DFT results

When Ag substituting for Cd in Mg₂CdZnS₄ (space group I4̄2m, tetragonal) (sublattice concentration 1/5) is calculated with PET-OMat-S (machine-learned potential), the ΔE_sub is 1.47 eV.
We ran rVV10 on Zr substituting for W (site 2 of 3) in W3MoCrN5 (space group P3m1) (1 in 12) (remark: doubtful: it includes the strain energy of another functional's geometry) and found that its ΔE_sub is -3.63 eV.
When Ba substituting for Sr (5-fold site) in Sr₅O₄ (space group I4/m, tetragonal) (sublattice concentration 1/20) is calculated with PBEsol, the ΔE_sub is 0.49 eV.
When Bi substituting for Pb in PbO (space group I4/m) (1 in 12) is calculated with rVV10, the ΔE_sub is 0.64 eV.